Computed values

Formula; Space group; Method; Remark; Highest optical phonon frequency at Γ [cm⁻¹]
PdO2F; C2221; DFT (PBEsol); without LO-TO splitting; 1061